Computed values

We ran r2SCAN+D3(BJ) on 2H-tungsten disulphide (space group P63/mmc, No. 194) (uniaxial strain ∥ [1-100]: -4.5%) and found that its energy difference ΔE with respect to the unstrained lattice is 30.42 meV atom⁻¹ and its uniaxial stress σ (positive in tension) is -12.27 GPa.

We ran HSE06 on TiPt5 (space group Cmmm, No. 65) (in the TiRu5 lattice) (remark: without LO-TO splitting) and found that its maximum zone-center phonon frequency (no LO-TO splitting) is 266 1/cm.

We ran rVV10 on Sn3SeS5 (space group P3m1) (-0.75% biaxial strain in the (0001) plane) and found that its lowest zone-centre optic mode frequency (negative when imaginary) is 22.82 1/cm.

We ran r2SCAN+D3(BJ) on hexabromodisilane (space group R-3, No. 148) (at a pressure of 2 GPa) (remark: without LO-TO splitting) and found that its maximum zone-center phonon frequency (no LO-TO splitting) is 574 1/cm.